[r²SCAN] BaPdS2O (space group Cmcm): calculated band gap E_g = 0.00 eV
[GGA-PBEsol] SnGe11Si2 (space group R3m): calculated band gap E_g = 0.00 eV